Simulation summary

With r2SCAN+U, we obtain for NiSc2O3(O2) (C2/c) a ρ of 4.44 g/cm³ and an energy relative to competing phases of 178 meV per atom. Calculations on NaScTe2 (P-3m1) with DFT-r2SCAN yield a ρ of 4.61 g/cm³, an energy relative to competing phases of -88 meV per atom and an E_coh of 3.82 eV atom⁻¹. Calculations on PbInTe (R-3m) with optB86b-vdW yield a ρ of 6.53 g/cm³, an energy relative to competing phases of 247 meV per atom and a total DOS at the Fermi energy of 0.20 per eV per atom. Calculations on SrLaFeReO6 (P4/mmm) with r2SCAN+U yield a ρ of 7.54 g/cm³ and an energy relative to competing phases of 69 meV per atom.